Simulation summary

ωB97M(2)//ωB97M-V predicts that the gas-phase reaction Ni(EtCp)2 → NiH(EtCp) + cyclo[C(CHCH3)CHCHCHCH] (remark: the same calculation in ωB97M-V missed its lab check on main-group barriers; the saddle lies below the separated products; a bond opens before this saddle, over an unknown barrier) has a single-step activation enthalpy at 298 K of 233.1 kJ/mol.
RPBE//rev-vdW-DF2 gives TaI5 adsorbed on Al-terminated Al3Ta(110) (remark: the same calculation in rev-vdW-DF2 missed its lab check; some starts fell apart, so it may be short-lived) an adsorption energy ΔE_ads (exothermic negative) of -1.10 eV and a reaction energy of formation from solid tantalum, gaseous HI and gaseous H2 of -4.26 eV.
r2SCAN gives AlAs (F-43m) (in tension along [100], other stresses relaxed) a transverse strain ε_[010] under an applied tensile strain of 15% of -3.6 %, a transverse strain ε_[010] under an applied tensile strain of 17.5% of -3.9 %, a transverse strain ε_[010] under an applied tensile strain of 20% of -4.2 %, a transverse strain ε_[010] under an applied tensile strain of 22.5% of -4.4 %, a transverse strain ε_[010] under an applied tensile strain of 25% of -4.6 % and a transverse strain ε_[010] under an applied tensile strain of 27.5% of -4.7 %.
rev-vdW-DF2//r2SCAN+rVV10 gives the reaction MoOCl4 → MoCl4* + O* on bare Ta(110) surface (1.23 nm² cell) (remark: not checked against measurements) a reaction energy from the separated reactants to the adsorbed products of -8.07 eV.